Calculated properties

According to DFT-HSE06, cubic ordered Ge0.125Si0.875 [P-43m] has a phonon thermal conductivity along a at 300 K from the BTE with HSE06 force constants of 70.88 W/mK, a BTE-calculated LTC along the b axis at 300 K using HSE06 of 70.88 W/mK, a HSE06 lattice thermal conductivity κ_lat in the c direction at 300 K from the phonon Boltzmann equation of 70.88 W/mK, a cutoff MFP giving half of the total lattice thermal conductivity at 300 K by the BTE with the HSE06 hybrid functional of 362.6 nm, an orientation-averaged phonon thermal conductivity at 300 K excluding phonon-isotope scattering (BTE with the HSE06 hybrid functional) of 78.97 W/mK and a relative contribution of four-phonon processes to the scattering of heat-carrying modes at 300 K, from the Boltzmann transport equation with HSE06 of 5.0 %.